We ran B3LYP-D4/C-PCM with no outer waters on aqueous-phase [Ru(OH)3(H2O)3]+ (octahedrally coordinated, triplet spin state) and found that its minimum Ru–OH bond distance is 1.884 angstrom, its longest Ru–OH bond length is 1.920 angstrom, its r_min(Ru–O_water) is 2.131 angstrom and its largest Ru–Ow bond distance is 2.152 angstrom.
We ran B3LYP-D4/C-PCM with no outer waters on the [Ru(OH)4(H2O)2]⁻ anion in water (doublet state, octahedral geometry) and found that its minimum Ru–OH bond distance is 1.974 angstrom, its longest Ru–OH bond length is 2.051 angstrom and its Ru–OH2 bond length is 2.202 angstrom.